Computed values

Within r2SCAN+rVV10, Hf3Ba4S10 (space group I4/mmm, no. 139) is found to have a hole effective mass mh* in the (001) plane of 1.5 m₀ and a hole mass parallel to the c-axis of 2.2 m₀.

Bi2Ba3 (space group R-3c, no. 167) was studied in r2SCAN+rVV10, where its E above hull equals 108 meV atom⁻¹, its E_coh per atom equals 3.42 eV per atom, its density ρ equals 5.18 g/cm3 and its energy of formation including the spin-orbit interaction equals -1.060 eV per atom.

Pt7Ni5 (space group P-1, no. 2) was studied in r2SCAN meta-GGA, where its magnetisation μ0M equals 0.51 T and its P(EF) equals -56 %.

CuIr3 (space group C2/m, no. 12) was studied in r2SCAN meta-GGA, where its ρ × λ (worst axis) equals 21.0 ×10⁻¹⁶ Ω m².